Crystal; Symmetry; System; Method; Remark; Result
SiMe3Cl adsorbed on bare RuO2(110); -; coverage 0.85 per nm², reacted: split into SiC3H9 (on O) and Cl (on Ru), 1 Si-Cl bond opened; vdW-DF2; "the same calculation in r2SCAN+rVV10 missed its lab check; other products may be lower"; reactive adsorption energy from the gas (negative if exothermic) -2.11 eV
reaction TaBr5(g) + 7 SiH2Cl2(g) → TaSi2(s) + 5/2 SiHCl3(g) + 5/2 SiH2Br2(g) + 13/2 HCl(g); -; -; optB88-vdW//rev-vdW-DF2; this method missed its lab check, putting depositions too far uphill; "ΔEel for the reaction 4.26 eV; reaction free energy at 200 °C with each gas at 1 bar 2.20 eV; reaction free energy at 300 °C with each gas at 1 bar 1.81 eV; reaction free energy at 400 °C with each gas at 1 bar 1.40 eV"
a-Al2O3 slab with 7.2 surface OH per nm²; -; "reaction O-H* + MoCp2H2 → O-MoH2(C5H5)* + CpH (MoCp2H2 = bis(cyclopentadienyl)dihydridomolybdenum) at a full inhibitor layer of bis(dimethylamino)dimethylsilane (bound by SiMe2(NMe2)2 + H* → SiC4H12N* + C2H7N; 1.8 per nm²), 1.11 nm² cell"; ωB97M-V//r2SCAN+rVV10; "not checked against measurements; one patch of a glass that a learned potential made; the slab has a lower form"; "ETS relative to the separated reactants 2.11 eV; Ea from the adsorbed state 2.80 eV; shift of the transition-state energy by the inhibitor, inhibited less uninhibited surface, each at its best site 1.18 eV; reaction energy to the adsorbed products, relative to the separated reactants 1.24 eV; overall reaction energy, separated reactants to separated products 1.37 eV"
3C-CSi; -; nitrogen–vacancy defect pair (N_C–Va_C), in its lowest form at each charge; DD-r2SCAN; not checked against measurements; "acceptor ionization energy (-1/0) 2.34 eV; pressure dependence of the (0/-1) level above EV, d(ET − EV)/dP 8 meV/GPa; pressure coefficient of the energy separation from the (0/-1) level up to the CBM -10 meV/GPa"
SiH2Cl2(a) → SiHCl2(a) + H(a) on the Si-terminated (10-12) face of NbSi2; -; -; rev-vdW-DF2; not checked against measurements; surface reaction energy ΔE, each adsorbate in its own cell -0.41 eV
dissociation of adsorbed AlH2(CH3O) into adsorbed AlH2 and CH3O on the Al-terminated Al3Ta(110) surface; -; -; rev-vdW-DF2; this method puts whole depositions too far uphill; surface reaction energy ΔE, each adsorbate in its own cell 0.66 eV
the aqueous cleavage of the Si-N bond of SiF3-NHSiH3 (a cluster model of silicon nitride) by two HF; -; 3 further explicit waters, etchant at 1 mol/L, its parts already together, associative path; PBE0-D3(BJ)/SMD//B3LYP-D4; "this method missed its lab check; rough, as its top isn't a saddle; ωB97M-V's Si-N barriers are far below those from measured etch rates"; "maximum Gibbs energy rise from the reactants or any minimum to a later transition state at 25 °C 39.3 kJ mol⁻¹; log10 of the pseudo-first-order Eyring rate constant per bond in s⁻¹ at 25 °C and 1 mol/L preassociated etchant 5.9"
H transfer from adsorbed SiH2Cl2 to the surface, leaving adsorbed SiHCl2, on Si-terminated C54-TiSi2(111) already bearing 3.7 N(CH3)2 per square nanometer; -; 1.36 nm² cell; r2SCAN+rVV10//rev-vdW-DF2; "the same calculation in rev-vdW-DF2 missed its lab check on clean surfaces' barriers; an adsorbed state may be short-lived; it may split as it lands; the layer rearranges into a higher form than its reference, and a lower one may exist"; activation barrier relative to the adsorbed reactant 0.44 eV
CO on fully dehydroxylated α-quartz SiO2(0001), closed by siloxane bridges; -; coverage 0.70 per nm², intact; r2SCAN+rVV10; not checked against measurements; electronic adsorption energy ΔE_ads, exothermic negative -0.13 eV
CH2C(O)CHCCH adsorbate on a Sc/Si-terminated ScSi(010) slab (bulk axes c < a < b); -; -; r2SCAN+rVV10//rev-vdW-DF2; the same calculation in rev-vdW-DF2 missed its lab check; formation energy w.r.t. CH4(g) + H2O(g) + H2(g) 5.15 eV
β-ZrF4(100) slab with one ZrF4 unit added; -; reaction Zr* + 4 F* + pyridine(g) → ZrF4(py)(g) (py = pyridine) at the added Zr atom (originally bonded to 6 F), 1.54 nm² cell; rev-vdW-DF2//r2SCAN+rVV10; not checked against measurements; energy of the overall reaction per atom removed 0.33 eV
H-containing amorphous SiOCN (11 at.% H, simulated as Si40O40N18C10H14); -; reaction Si-C + H2 → Si-H + H-C of one molecule with one Si-C bond, at one 1.98 Å bond picked for a low product, with the attacked Si bonded to 3 O and 1 C, and the leaving C to 2 H and 2 Si at angles of 101°, 102° and 140° to the bond; r2SCAN+rVV10; the glass is a bond-switching model; "ZPE correction to the energy of the reactant complex (relative to the isolated molecule and pristine glass) 0.03 eV; ZPE-corrected minus uncorrected reaction energy (both measured from the free gas and the empty glass) 0.27 eV"
MoO(NH3)* → Mo(NH2)(OH)* on the Mo/N-terminated β-Mo2N(001) surface; -; -; harmonic transition-state theory on RPBE//rev-vdW-DF2; the program warned about an electronic state; lg(k_rev/s⁻¹) at 300 °C 1.5
aqueous conversion of [Cd(C6H4O2)(H2O)3] (trigonal bipyramidal, singlet, ligand bound by 2 phenolic O) to [Cd(C6H5O2)(OH)(H2O)5] (pentagonal bipyramidal, singlet, ligand bound by 1 phenolic O, protonated at phenolic O); -; "balanced by liquid water; ligand, in any protonation state: catecholate"; ωB97M-V/SMD//B3LYP-D4 with 12 explicit outer waters and a learned potential's vibrations; "not checked against measurements; unsure by about 10 kJ/mol"; standard Gibbs energy change (ΔG°, 25 °C) 45.0 kJ mol⁻¹
polar orthorhombic (Pca21) HfO2 with Mo on 12.5% of the cation sites and compensating vacancies on 6.25% of the cation sites; -; stress-free, one quasi-random Hf26Mo4O64 cell, lowest unconstrained path found for polarization reversal in 32 formula units; LDA; "not checked against measurements; the path passes a structure below both polar states; the saddle is unconfirmed"; activation barrier for ferroelectric switching 53.8 meV per formula unit
C interstitial near the SiO2/4H-SiC(11-20) interface; -; 0.8 Å into the amorphous SiO2 from interface 1, bonded to 1 C + 1 O at charge +2, bonded to 1 C + 1 O + 1 Si at charge 0; HSE06; "one site in one model; this method missed its lab check"; effective correlation energy U for defect charge q = +1 -1.36 eV
bare Cu(111) surface; -; "reaction [C8H17S]* + Ru(tmm)(CO)3 → [C8H17S]Ru(tmm)(CO)2* + CO (Ru(tmm)(CO)3 = tricarbonyl(trimethylenemethane)ruthenium) at a full inhibitor layer of 1-octanethiol (bound by OctSH → C8H17S* + ½ H2; 6.1 per nm²), less one molecule per cell,, 1.48 nm² cell, gas at 10 Pa"; transition-state theory on r2SCAN+rVV10; "not checked against measurements; a structure isn't fully relaxed; from a constrained structure, not a true saddle; other bonds change too; with estimated vibrations"; "Arrhenius activation energy referenced to the adsorbed state at 250 °C 3.16 eV; log10 of the attempt frequency for reaction from the adsorbed state in s⁻¹ at 250 °C 13.0; log10 of the rate constant from the adsorbed state in s⁻¹ at 250 °C -17.4; log10 of the reaction probability per impingement at T = 250 °C -30.4"
elementary step SiH3Br* → SiH3* + Br* on Si-terminated MoSi2(10-11) (hexagonal phase); -; -; rev-vdW-DF2; "the saddle is mainly another motion than the bond's breaking; further bonds break past the saddle"; "length of the breaking Si-Br bond in the transition state 2.25 Å; ν_imag of the transition state (magnitude, slab frozen) 67 cm⁻¹; net Bader charge of the adsorbate at the transition state -0.03 e; change in forward activation energy on including zero-point energy -0.02 eV"
gas-phase reaction CH3CH(CH3)NCCH2 → CH3CHCH2 + CH2CNH; -; -; transition-state theory on CCSD(T)//ωB97M-V with Lindemann falloff; the same calculation in ωB97M-V missed its lab check on main-group rates; log10 k(T, p) in s⁻¹ for T = 300 °C, p = 100 Pa, bath gas N2 -10.9
substitutional hydrogen on an oxygen site, H_O, in amorphous indium gallium zinc oxide (In:Ga:Zn = 5:1:6); -; mean over sites; HSE06 (relaxed in HSE06); "a learned potential made the glass; not checked against measurements"; "reaction energy per H for filling the vacancy from H2 gas (negative = favorable), charge state 0 when empty and +1 when filled, Fermi level at the CBM -0.45 eV; reaction energy per H for filling the vacancy from H2 gas (negative = favorable), charge state +2 when empty and +1 when filled, Fermi level at the CBM -0.24 eV"
gaseous FeH2(CO); -; name: carbonyldihydridoiron; ωB97X-D3(BJ); a ground state's spin is unsure; "vibrational zero-point energy 0.456 eV; ω_min (harmonic) 110 cm⁻¹; highest harmonic frequency 2249 cm⁻¹"
gas-phase reaction MoCpH(CO)3 → MoH(CO)3 + Cp; -; -; ωB97M-V//PBE0-D3(BJ); not checked against measurements; "bond dissociation enthalpy (BDE) at 298 K 495.6 kJ mol⁻¹; Gibbs free energy change of the reaction at 298 K and 1 bar 432 kJ mol⁻¹; Gibbs free energy change of the reaction at 500 K and 1 bar 388 kJ mol⁻¹; Gibbs free energy change of the reaction at 700 K and 1 bar 344 kJ mol⁻¹"
clean TiN(100); -; "reaction Hf(NMe2)4 → C8H23HfN4* + H* (by C-H scission, on the surface's metal atoms; Hf(NMe2)4 = tetrakis(dimethylamido)hafnium) at a full inhibitor layer of 3-hexyne (bound by hexyne → C6H9* + ½ H2; 2.8 per nm²), 1.78 nm² cell, gas at 10 Pa"; transition-state theory on rev-vdW-DF2//r2SCAN+rVV10; "not checked against measurements; from a constrained structure, not a true saddle; with estimated vibrations"; log10 of the reaction probability per impingement at T = 250 °C -22.5
wurtzite GaN; P63mc, #186; indium replacing gallium (In_Ga), neutral, averaged over directions; HSE06 (partly with r2SCAN force constants) + T-matrix and Boltzmann transport; the same calculation in r2SCAN missed its lab check; "κ_lat(300 K) at a defect concentration of 1×10¹⁷ cm⁻³ 238 W/(m·K); phononic thermal conductivity at 300 K with 1 × 10¹⁸ defects per cubic centimeter 236 W/(m·K); lattice thermal conductivity (LTC) with 1 × 10^19 defects/cm^3 at T = 300 K 219 W/(m·K); 300 K lattice thermal conductivity at a defect density of 1E20 cm-3 151 W/(m·K); phonon thermal conductivity at 300 K and a defect density of 1 × 10²¹ cm⁻³ 66.3 W/(m·K)"